{"formula": "perovskite NaO3Sb", "sg": "Pnma", "xc": "r2SCAN", "minimum antimony–oxygen bond distance d_min [Å]": 1.98, "minimum sodium–oxygen bond distance d_min [Å]": 2.29}
{"formula": "FeNb3", "sg": "Pm-3n", "xc": "r2SCAN", "NN Nb–Nb separation [Å]": 2.55, "minimum niobium–iron bond distance d_min [Å]": 2.85}